crystal & space group & method & d ln μ/d ln V of the magnetic moment μ & bulk modulus [GPa] \\
\hline
Mn2Ti3V(PO4)6 & P1 & r²SCAN+U & 0.09 & 136 \\
GeV4Te8 & F-43m & r²SCAN+rVV10 & 0.45 & 48.8 \\
La6N5 & C2/m & r²SCAN & -0.28 & 91.7 \\
SrCa3Mg & Pm-3m & r²SCAN & -2.57 & 17.9 \\
SrYSb & I4/mmm & r²SCAN+rVV10 & -1.07 & 41.8 \\
TiMn2GaC2 & P6_3/mmc & r²SCAN & 1.70 & 168 \\
MgMoPd6 & P4/mmm & r²SCAN & 3.46 & 175 \\
Y6MnAs2 & P-62m & r²SCAN+rVV10 & 0.64 & 62.6 \\
Fe12GaSi3 & R-3m & r²SCAN & 1.17 & 163 \\
CrPdPt6 & P4/mmm & r²SCAN & 0.97 & 242 \\
Cu2Fe3P6TeO24 & P1 & r²SCAN+U & 0.02 & 72.4 \\
Fe2Co3Ga & P-3m1 & r²SCAN & 0.34 & 207 \\
MnGa2 & P4/mmm & r²SCAN & 1.85 & 81.3 \\
Cr2IrB2 & Pnnm & r²SCAN & 1.96 & 226 \\
Mn5As4 & I4/m & r²SCAN & 0.62 & 42.4 \\
Co4AgAl5 & P4/mmm & r²SCAN & 2.76 & 154 \\
Y2PdGeSi & C2/m & r²SCAN & -0.10 & 103 \\
La2CoAuN & P4/mmm & r²SCAN & 1.16 & 100 \\
Y3AuN & Cmcm & r²SCAN & 1.19 & 92.9 \\
AgRuSbO6 & C2/c & r²SCAN & 0.20 & 82.5 \\
Sc3MgN & Cm & r²SCAN & 0.84 & 73.3 \\
NbFe4Al3 & P4/mmm & r²SCAN & 1.80 & 135 \\
Fe5Sb4 & Imm2 & r²SCAN & 0.93 & 95.8 \\
L12 Mn3Rh & - & r²SCAN & 0.62 & 125 \\